When In$_{3}$Sc$_{5}$Sr (P6$_{3}$/mcm) is calculated with r2SCAN meta-GGA, the stiffness matrix element C$_{11}$ is 115 GPa, the stiffness matrix element C$_{12}$ is 45.9 GPa, the stiffness matrix element C$_{13}$ is 26.9 GPa, the stiffness matrix element C$_{33}$ is 97.7 GPa and the stiffness matrix element C$_{44}$ is 39.3 GPa. When La$_{12}$GeSi$_{6}$ (Im$\bar{3}$) is calculated with r2SCAN meta-GGA, the Bader partial charge averaged over La sites is 0.96 e, the Bader partial charge averaged over Ge sites is -2.08 e and the Bader partial charge averaged over Si sites is -1.49 e. When the 119Sn Mössbauer spectrum of SnNpKCl$_{6}$ (P$\bar{3}$1c) is calculated with r2SCAN meta-GGA, the δ(Sn) relative to CaSnO$_{3}$ or SnO$_{2}$ is 4.39 mm/s, the nuclear quadrupole splitting of Sn is -0.18 mm/s, the zz component of the Sn electric-field-gradient tensor in its principal axis system is 2.22 ×10²¹ V/m² and the asymmetry parameter of the electric field gradient at Sn is 0.00. When RaCuFeCmO$_{5}$ (P4mm) is calculated with r2SCAN+U, the Cu-projected spin moment magnitude from a calculation with spin-orbit coupling is 0.48 Bohr magnetons, the Fe-projected spin moment magnitude from a calculation with spin-orbit coupling is 3.69 Bohr magnetons and the abs(m$_{s}$) on Cm (SOC) is 6.28 Bohr magnetons. We ran r2SCAN with spin–orbit coupling on TlKGeF$_{6}$ (P312) and found that its spin-splitting energy ΔE (VB) is 3 meV, its magnitude of the conduction-band spin splitting is 7 meV and its spin-splitting coefficient α$_{CB}$ is 0.16 eV Å. When La2Ag3ZnIn4 (P-4m2) is calculated with r2SCAN meta-GGA, the number of 5d electrons per lanthanum atom in filled states is 2.1, the occupied La 5d band centre relative to E$_{F}$ is -1.81 eV, the number of 4f electrons per lanthanum atom in filled states is 0.1, the occupied La 4f band centre relative to E$_{F}$ is -1.28 eV, the number of 4d electrons per silver atom in filled states is 9.7 and the occupied Ag 4d band centre relative to E$_{F}$ is -5.17 eV. When V$_{3}$Cu$_{2}$Ca$_{3}$O$_{12}$ (Fddd) is calculated with r2SCAN+U, the heat of formation is -2.53 eV per atom. When SnMoV$_{4}$ (Cmmm) is calculated with r2SCAN meta-GGA, the electronic DOS at the Fermi energy is 0.80 per eV per atom.